First-principles data

## β-Si3N4(0001) with 6.0 NH2 and 6.0 NH per nm², etch step (*N)2(*NH)SiCl + HF(g) + H2O(g) → (*N)2SiClF···*NH2 + H2O(g) (HF adding across the Si-N back bond (to *NH), with H2O as the proton's relay), 1.50 nm² cell
HSE06-D3(BJ)//r2SCAN+rVV10 with a ωB97M-V cluster correction results
remark: not checked against measurements; includes a rearrangement after desorption; other bonds change too
desorption energy of the gas-phase product: -1.12 eV

## O(ads) on Rh(211) with 1.7 C5H4Et(ads) per nm² already present, 1.78 nm² cell
rev-vdW-DF2 results
q_ads (Bader): -0.75 e
adsorption-induced work function shift Δφ: 0.14 eV
largest harmonic frequency of the adsorbed species: 532 1/cm

## bilayer CdBr2 (antiparallel, AbC AcB stacking), sites lettered from the bottom, anions in capitals
HSE06-D3(BJ) on r2SCAN+rVV10 geometries results
remark: not checked against measurements
electrostatic potential difference (vacuum above minus vacuum below): -5.8 mV

## clean rutile TiO2 (110) surface, ordered monolayer of the sulfonic acid C10H5F17O3S (R-SO3H → RSO3* + H*, R = 1H,1H,2H,2H-perfluorodecyl, H* on a surface anion), 2.61 molecules per nm², 1 per cell
rev-vdW-DF2 results
remark: this kind of calculation missed its lab check; sensitive to the slab's thickness; such tilts were far too large
θ_tilt of the chains (vs surface normal): 47 °

## m-HfO2, O-site As, threefold O site, charge +5, As relaxed off the site, like an interstitial beside a vacancy
HSE results
d(As–O) for the 4th closest O atom among the neighbours of As and of its initial site: 2.06 angstrom
As–O bond-stretching force constant (4th closest O atom among the neighbours of As and of its original site): 0.3 eV/Å²
minimum arsenic–hafnium separation within the combined coordination environment of As and its starting site: 2.65 angstrom
k_stretch(As–Hf) for the Hf closest to As among those adjacent to it or to its initial site: 10.5 eV/Å²
distance r(As–Hf) to the 2nd nearest of the Hf atoms adjacent to As or to its site before relaxation: 3.12 angstrom
As–Hf bond-stretching force constant k (2nd closest Hf among the neighbours of As and of its original site): 4.6 eV/Å²

## 4H-SiC, pair made of a Si antisite on the C site and C-site O, in its lowest form at each charge
HSE results
remark: its two charges lie on unlike sites or axes; not checked against measurements
defect level E(+2/0) − E_v, hydrostatic strain with ΔV/V₀ = -1.5%: 1.594 eV
defect level E(+2/0) − E_v, hydrostatic strain with ΔV/V₀ = +1.5%: 1.553 eV
ε(+2/0) − E_VBM at -2% biaxial (001) strain: 1.454 eV
ε(+2/0) − E_VBM at +2% biaxial (001) strain: 1.542 eV
(+2/0) charge transition level above the VBM at -1% strain under uniaxial stress along [100], most favorable defect orientation: 1.435 eV
(+2/0) charge transition level above the VBM at +1% strain under uniaxial stress along [100], most favorable defect orientation: 1.518 eV

## OH-covered amorphous SiO2 (4.1 nm⁻²), etch step (*O)SiF3 + HF(g) + NH3(g) → *OH + NH3(g) + SiF4(g) (HF breaking the last Si-O back bond, with NH3 as the proton's relay; once the site has reacted with 1 HF), at a site where one Si atom starts bonded to F at 1.56, F at 1.57, F at 1.57, O at 1.59 Å, 1.45 nm² cell
ωB97M-V//r2SCAN+rVV10 results
remark: not checked against measurements; one patch of a glass that a learned potential made; one site of one small amorphous model; the surface is metastable, as it has a lower form
reaction energy from the separated reactants to the separated products: 0.04 eV
reaction energy from the separated reactants to the separated products, at the best site found: -0.12 eV

## adsorbed Si3H8 on Me-amd-precovered (1.9 nm⁻²) Ni/Si-terminated NiSi(111), 1.54 nm² cell, Me-amd: N,N'-dimethylacetamidinate
optB88-vdW//rev-vdW-DF2 results
remark: the same calculation in rev-vdW-DF2 missed its lab check on clean surfaces; the layer rearranges into a higher form than its reference, and a lower one may exist; an adsorbed state may be short-lived; it may split as it lands; the search may have missed a lower arrangement of the layer; the clean surface's cell may differ in width
adsorption energy difference from the bare surface (positive if weaker): -0.01 eV

## solid C4N4S4Si (SMILES S=C=N[Si](N=C=S)(N=C=S)N=C=S), molecular crystal, space group I41/a, 8 formula units per primitive cell
rev-vdW-DF2 results
density ρ: 1.683 g/cm^3
lattice constant a: 14.894 Å
lattice constant c: 18.531 Å
lowest optical phonon frequency at Γ: 26 1/cm

## AlN, pair made of Al-site Zr and N-site O, charge 0, spin 1, about Cs symmetry, nucleus: N with 4 Al at 1.91 to 1.93 Å and 1 Zr at 2.69 Å, 2.69 Å from the atom with the most spin
r2SCAN on HSE06 geometries results
remark: the ground state is unsure
e²Qq/h (¹⁴N): 0.85 MHz
spin density integrated over the atom's Voronoi cell: 0.096 electrons

## IrO2 [P42/mnm], dissolved Si, rich limits set by the pure elements or spontaneous vacancies, ignoring other compounds
RPBE on r2SCAN geometries results
remark: not checked against measurements
Q_int (equilibrium, Ir-rich, from the most stable site): 5.95 eV
Q_int (equilibrium, O-rich, from the most stable site): 7.77 eV

## a bilayer of GaSe-type GaInTe2 (Te-Ga-In-Te from the bottom) on GaSe-type GaInTe2 (Te-In-Ga-Te from the bottom) in AbbA BaaB stacking, sites lettered from the bottom, anions in capitals
r2SCAN+rVV10 results
remark: not checked against measurements
perpendicular distance between facing atomic planes of neighbouring layers: 3.517 angstrom
in-plane rigid-layer mode frequency: 11.4 1/cm
layer-breathing phonon frequency with the layers treated as rigid: 20.8 1/cm

## ordered Ga0.75Al0.25P [P-43m], Zn interstitial defect, an ordered alloy
DD-RSH-CAM results
remark: a further charge may be stable; a lower state may be missing; this method missed its lab check
q_max (stable charge states): 2 e

## an O vacancy with added F near the interface of HfO2 on Si(001), 2.7 Å into the amorphous HfO2 from interface 1, the upper (001) face of Si against HfO2
r²SCAN results
remark: one site in one model; a nearby site is lower; a lower state of another sort isn't counted; not checked against measurements
E_bind of F (isolated-atom reference, positive = stable against loss of the atom), same charge +1 with and without the atom: 7.06 eV

## F-43m 3C-SiC with Zn impurities filling 3.12% of the C sites (N_Zn = 1.5×10²¹ cm⁻³), periodic array of neutral dopants, at the undoped r2SCAN lattice, no spin-orbit coupling
TASK on r2SCAN geometries results
remark: not checked against measurements
calculated undoped host band gap: 1.990 eV

## AlSb (F-43m) with Be on 1.56% of the Al sites (2.7×10²⁰ cm⁻³), periodic array of neutral dopants, at the undoped r2SCAN+rVV10 lattice, no spin-orbit coupling
TASK on r2SCAN geometries results
remark: not checked against measurements
valence band maximum minus Fermi energy for the pristine crystal with an equal number of holes in the rigid-band picture: 0.115 eV
electronic density of states at E_F from the undoped band structure, held rigid with the same number of valence band holes: 3.5e+21 per eV per cm³

## cubic BAs [F-43m], vacancy of As, net spin 1 μB at charge 0 and 0 μB at charge -1
r²SCAN results
remark: the same atoms are lower as another defect; the spin is unsure; may be a broken-symmetry spin state; this method missed its lab check
(-/0) level relative to the valence band maximum: 0.77 eV
(-/0) level's depth below the conduction band minimum: 0.61 eV

## reaction between adsorbed Ir(acac)2 and one oxygen adatom on Ir(100) yielding surface-bound Ir(CH3C(O)CHC(CH2)O)(acac) and OH species, acac: acetylacetonate
harmonic transition-state theory on RPBE//rev-vdW-DF2 results
remark: the barrier may be too low, as DFT didn't follow the whole path; the barrier may be far too high, as the path may not begin at the reactant's lowest pose
log10 of the forward rate constant in site⁻¹ s⁻¹ at 200 °C and unit coverages: -2.3
log10 of the forward rate constant in site⁻¹ s⁻¹ at 300 °C and unit coverages: 0.0
log10 of the forward rate constant in site⁻¹ s⁻¹ at 400 °C and unit coverages: 1.7
common logarithm of the rate constant of the back reaction in s⁻¹ per site, at 300 °C and unit coverages: -3.3

## hydroxylated wurtzite ZnO(0001) surface with 5.6 OH per nm² in bridge sites, In atom (in C4H10In; bonded to 2 C, and to 2 O of the surface) of the adsorbed product of the step O-H* + InEt3 → O-InEt2* + C2H6, coverage 0.92 per nm²
PBEsol ΔSCF on r2SCAN+rVV10 geometries results
remark: not checked against measurements; the slab has an unscreened polarization field; the product may have lower forms
core-level In 3d5/2 binding-energy shift (relative to In bonded to 3 C in gaseous InEt3): -2.86 eV

## Ru [P63/mmc], Cl-O pair (Cl off-centre on a vacant Ru site and interstitial O), 96-site supercell
PBEsol on rescaled r2SCAN geometries results
remark: not checked against measurements; may include binding to the vacancy beside Cl; the interaction reaches far, so further shells and periodic images may matter; only an order of magnitude, with no vibrational entropy
log10 of the equilibrium association constant K = [XY]/([X][Y]) in dilute solution at 100 °C (pair and free-solute concentrations per host atom): 20.0
log10 of the equilibrium association constant K = [XY]/([X][Y]) in dilute solution at 400 °C (pair and free-solute concentrations per host atom): 10.9

## diffusive transport of carbon along the Σ5[001](210) symmetric tilt GB in tungsten (bcc)
RPBE results
remark: the same calculation in r2SCAN missed its lab check
energy difference between substitutional C and the most stable state of C there: 0.19 eV
energy of interstitial C above the most favourable C configuration there: 0.00 eV

## pristine Si(100) in the p(2×2) buckled-dimer reconstruction after an uptake of 6.8 HBr nm⁻², recoil ejection of SiHBr2 from the surface, kick along the outward normal to the group SiHBr2 as a whole, which has 1 Si-Si bond to the surface and whose Si lies 1.29 Å below the highest atom, 1.18 nm² cell at 0 K, one trajectory after a recoil of 3.642 eV
r2SCAN molecular dynamics results
peak force opposing SiHBr2 ejection: 1.98 eV/Å
height gain of the SiHBr2 at peak restoring force: 1.50 angstrom
polar angle of the SiHBr2 flight direction upon escape from the surface: 37 °
lateral kinetic energy of SiHBr2 as it clears the surface: 0.03 eV
kinetic energy of the SiHBr2 group about its centre of mass as it comes free: 0.06 eV
lattice kinetic energy as the departing SiHBr2 clears the slab: 0.64 eV

## the reaction Ti(C6H6)2(g) + 3 AlH3(N(CH3)3)(g) → Al3Ti(s) + C6H6(g) + 3 N(CH3)3(g) + CH3CH2CH3(g) + 5/4 C2H4(g) + 1/2 CH4(g)
CCSD(T) with measured sublimation enthalpies and rev-vdW-DF2's formation energy of the solid results
change in enthalpy on reaction, ΔH, at 298 K: -2.80 eV

## low-density amorphous InGaZnO4 (5.53 g/cm³), nearest metal to an H on metal at an O vacancy holding one H (charge -1; with two electrons trapped on metals)
LAK ΔSCF on r2SCAN geometries results
remark: not checked against measurements; a learned potential made the glass; some sites may ionize in a larger cell; some sites aren't minima in HSE06; most sites are probably less stable than at charge +1
1σ scatter in ΔE_B(In 3d) over 4 sites where the atom is In: 0.15 eV

## single Co_N substitution 2.1 Å below the (100) surface of TiN
BEEF-vdW on rescaled rev-vdW-DF2 geometries results
remark: the same calculation in rev-vdW-DF2 missed its lab check on pure metals; a lower state may have been missed; a lower magnetic state may have been missed
substitution energy (Co taken from ferromagnetic solid Co, N returned to gaseous NH3 minus 3/2 H2): 4.62 eV

## excess Rh atom in non-crystalline Si4O5N2, mean over cells' lowest sites
r2SCAN+rVV10 on r2SCAN geometries results
remark: not checked against measurements; a learned potential made the glass
(+/2+) level relative to the valence band maximum: 0.03 eV
(0/+) level relative to the valence band maximum: 1.35 eV
(-/0) level relative to the valence band maximum: 2.69 eV

## Pt(111)-(2×2) with 0.25 ML of O in fcc sites, adsorbed product of the step RuCp2 → Ru(C5H5)* + C5H5*, coverage 0.94 per nm²
r2SCAN on r2SCAN+rVV10 geometries results
remark: the program warned about the relaxation's electronic state; the product may have lower forms
electron work function (EWF) with adsorbate: 4.25 eV

## m-ZrO2, pair made of Zr-site Si and Zr-site Hf, charge -1, spin 1/2, about C1 symmetry, nucleus: O with 1 Si at 1.66 Å, 1 Hf at 2.12 Å and 1 Zr at 2.22 Å, 1.66 Å from the atom with the most spin
DD-PBE0 on HSE06 geometries results
¹⁷O Fermi contact term: -62.6 MHz
electron–nuclear dipolar coupling constant T for ¹⁷O (A∥ = A_iso + 2T): -8.77 MHz
¹⁷O quadrupole coupling constant: -3.26 MHz
spin density integrated over the atom's Voronoi cell: 0.054 electrons

## amorphous form of In2O3, In atom (bonded to 6 O; 3.92 Å from the defect) at interstitial H (charge -1; as a hydroxyl; nearest metals In at 2.6 Å, In at 2.7 Å, In at 2.7 Å, In at 2.7 Å and In at 2.9 Å)
LAK on r2SCAN geometries results
remark: such values missed their lab check, which had only other elements; a learned potential made the glass; it may ionize in a larger cell; metals trap two of the electrons, and in HSE06 such forms are almost never as stable as charge +1; the sign means little, as η is near 1
¹¹⁵In quadrupolar coupling constant C_Q: 154 MHz

## OH-terminated α-Al2O3(0001) with 15.3 bridging OH nm⁻², band of the O-H stretch of hydrogen-bonded OH bonded to two Al (the lower in wavenumber of 2 such; one mode per cell) at the reacting site after the step O-SiMe3* + AlMe3 → O-AlMe2* + SiMe4 (earlier: SiMe3(NMe2) binds at O-H and loses NMe2 as HNMe2), 1.4 nm² cell
r2SCAN+rVV10 results
remark: not checked against measurements; the product may have lower forms
per-cell infrared absorption intensity for light polarized normal to the surface: 230 km/mol

## SiH3SiHSiH3 adsorbed on Sc/Si-terminated ScSi(010) (axes c < a < b)
r2SCAN+rVV10//rev-vdW-DF2 results
remark: the same calculation in rev-vdW-DF2 missed its lab check
energy of formation from SiH4(g) and H2(g): -1.87 eV

## quartz-type GeO2, migration of the Ar interstitial, path: the lowest for long-range travel along one line, charge 0
r²SCAN results
remark: not checked against measurements
migration barrier at a hydrostatic volumetric strain of -1.5%: 0.216 eV
migration barrier at a hydrostatic volumetric strain of +1.5%: 0.198 eV
E_m at -2% biaxial (001) in-plane strain: 0.237 eV
E_m at +2% biaxial (001) in-plane strain: 0.178 eV
minimum hopping barrier among orientations at ε = -1% under uniaxial stress σ ∥ [100]: 0.248 eV
minimum hopping barrier among orientations at ε = +1% under uniaxial stress σ ∥ [100]: 0.164 eV